We ran r²SCAN on monoclinic Ba₄YBi₂TaO₁₂ (space group P2/m) and found that its formation energy is -2.72 eV/atom.

We ran r²SCAN on triclinic Cs₂CdTiMo₄O₁₆ (space group P1̄) and found that its formation energy is -2.28 eV/atom.

We ran r²SCAN on orthorhombic SrSbO₂Br (space group Cmcm) and found that its formation energy is -2.21 eV/atom.

When orthorhombic Zn₂InPN₄ (space group Pmn2₁) is calculated with r²SCAN, the formation energy is -0.46 eV/atom.

When monoclinic Ga₁₀WO₁₅Se₂ (space group Pm) is calculated with HSE06+D3, the formation energy is -1.84 eV/atom.

When cubic CoSbSe (space group P2₁3) is calculated with r²SCAN, the formation energy is -0.27 eV/atom.

We ran r²SCAN on rhombohedral Ti₂Os₂Ir₂ZnSi (space group R3̄m) and found that its formation energy is -0.74 eV/atom.

When monoclinic Bi₃AsSe₂ (space group C2/c) is calculated with r2SCAN+rVV10, the formation energy is -0.13 eV/atom.